Computed values

| formula | symmetry | functional | plasma energy [eV] | vF,rms [×10⁵ m/s] | electrical resistivity times electron MFP [×10⁻¹⁶ Ω m²] | minimum unscreened plasma frequency [eV] | Drude plasma energy (maximum over directions) [eV] | resistivity scaling figure of merit ρλ for the best axis [×10⁻¹⁶ Ω m²] |
|---|---|---|---|---|---|---|---|---|
| monoclinic Ga2Rh4Sr3 | C2/m | r2SCAN | 2.98 | 3.94 | 23.9 | 2.01 | 3.80 | 15.9 |
| monoclinic PtKCl6 | C2/c | r2SCAN+rVV10 | 0.98 | 1.30 | 74.3 | 0.67 | 1.18 | 58.0 |
| monoclinic Pd6Ba2GeTe | C2/m | r2SCAN | 2.57 | 4.21 | 33.6 | 2.32 | 2.85 | 27.8 |
| tetragonal Pb3In5 | P4/mmm | r2SCAN | 8.11 | 12.2 | 9.64 | 7.65 | 8.33 | 8.94 |
| orthorhombic In4CuY | Cmcm | r2SCAN | 4.57 | 6.87 | 17.5 | 4.27 | 4.86 | 16.3 |
| Sn5As4P | I4/mmm | r2SCAN | 8.42 | 14.3 | 10.1 | 7.81 | 8.70 | 9.51 |
| hexagonal GaPtU | P-62m | r2SCAN | 1.24 | 1.48 | 55.2 | 1.14 | 1.28 | 51.7 |
| LaPd6Al4 | P-6m2 | r2SCAN | 4.05 | 4.59 | 15.0 | 3.76 | 4.57 | 11.5 |
| tetragonal Cu4Y | I4/mmm | r2SCAN | 5.96 | 7.32 | 10.6 | 4.87 | 6.43 | 9.25 |
| tetragonal AgMg6Sc | P4/mmm | r2SCAN | 4.82 | 6.81 | 15.4 | 4.08 | 5.15 | 13.8 |
| hexagonal Al3RhLa2 | P63/mmc | r2SCAN | 2.92 | 3.21 | 20.3 | 2.81 | 3.13 | 16.2 |
| YAgAl | Pnma | r2SCAN | 3.55 | 4.51 | 18.7 | 3.14 | 4.11 | 14.0 |